DFT results

- (101)-oriented α-cristobalite SiO2 with a single-silanol surface concentration of 4.9 × 10¹⁴ cm⁻², C atom (bonded to 2 H, O and C; one of 5 alike) of intact adsorbed Ta(OEt)5, coverage 0.61 per nm²: PBEsol ΔSCF on r²SCAN+rVV10 geometries (remark: not checked against measurements) core-level C 1s binding-energy shift (relative to C bonded to 2 H, O and C in gaseous Ta(OEt)5) -0.36 eV
- Si substituting for Al at the coincidence interface of NiAl(110) with Si-terminated 3C-SiC(111), substituting on the most open Al site, one solute atom per 1.16 nm², matched at 10:14 surface cells, rotated by 10.9°, SiC strained by 1.4% and -0.6%: r²SCAN (remark: not checked against measurements; an idealized interface, with no sites tried inside the SiC) impurity segregation energy with respect to a substitutional lattice site in bulk NiAl (negative if bound) -0.49 eV
- dissociative electron ionisation of an isolated GaF2(NH2) molecule giving neutral GaF(NH2), F⁺ and 2 outgoing electrons: CCSD(T)//ωB97X-D3(BJ) (remark: not checked against measurements) minimum energy thermochemically required for the reaction at 0 K 22.84 eV
- a-InGaZnO4 model prepared by cooling at 270 K/ps, O atom (bonded to 1 In, 2 Ga and 1 Zn; 3.86 Å from the defect) at interstitial H (charge -1; as H on metal; nearest metals Zn at 1.7 Å, In at 1.9 Å, Ga at 2.9 Å, In at 3.1 Å and Ga at 3.5 Å): LAK on r²SCAN geometries (remark: such values missed their lab check; a learned potential made the glass; usually not the lowest form at this charge; includes a lasting rearrangement of the glass) ¹⁷O quadrupolar coupling constant C_Q 2.78 MHz
- amorphous Al2O3 with a surface OH density of 7.2 nm⁻², Cl atom (bonded to Ti; one of 4 alike) of intact adsorbed TiCl4, coverage 0.90 per nm²: r²SCAN+rVV10 (remark: one small patch, and a learned potential made the glass; the surface is metastable, as it has a lower form) bond length d(Cl-Ti) 2.31 Å, z − z(top heavy atom of the adsorbate-free surface) 0.1 Å
- O vacancy near the amorphous Al2O3/amorphous InGa3Zn2O8 interface, 1.2 Å into the amorphous Al2O3 from interface 1, total charge 0, reaction: the O vacancy + H2 → 2 H on its cations: HSE (remark: one path at one site in one model; the products have a lower arrangement; not checked against measurements) energy of the final state with respect to the neutral site plus free H2 0.41 eV
- monoclinic HfO2, substitutional nitrogen impurity at the oxygen site paired with hydrogen in an interstitial position, charge +1, spin 1/2, on the O site with 3 Hf at a mean 2.08 Å, about C1 symmetry, nucleus: N with 1 H at 1.03 Å and 3 Hf at 2.17 to 2.50 Å, part of the defect and with the most spin: r²SCAN on HSE06 geometries (remark: this charge is never the stable one; the sign means little, as η is near 1) quadrupolar coupling constant C_Q for nitrogen-14 4.59 MHz
- gas-phase dissociative ionization e⁻ + SiMeCl → SiCl⁺ + CH3 + 2 e⁻: CCSD(T)//ωB97X-D3(BJ) (remark: not checked against measurements) minimum energy thermochemically required for the reaction at 0 K 10.41 eV